DFT results

At the r2SCAN+U level, MoTa2O6 (space group P42/mnm) shows an electron effective mass of 1.10 electron masses.

At the r2SCAN+rVV10 level, Ba2Ca3Bi4 (space group P21/c) shows a gap slope with pressure of -14.1 meV/GPa, a computed gap slope with log volume of 0.46 eV, a computed least direct gap slope with log volume of 2.27 eV and a hydrostatic bulk modulus of 33.0 GPa.

According to r2SCAN, ZnAuTi (space group P-62m) has a formation energy of -0.4 eV per atom.

According to HSE06, FrTlH (space group R-3m) has a computed band gap of 0.0 eV.